Calculated properties

HSE06 predicts that the (110) facet of ordered Zr<sub>0.75</sub>Ti<sub>0.25</sub>Rh (No. 123) (6.6 Å thick film) has a work function of 3.93 eV.
r2SCAN predicts that the neutral He interstitial (He<sub>i</sub>) in CaAg<sub>5</sub>In (No. 119) (28-atom host supercell) has a density of states within about 0.4 eV of the Fermi level of 0.346 states/eV per atom.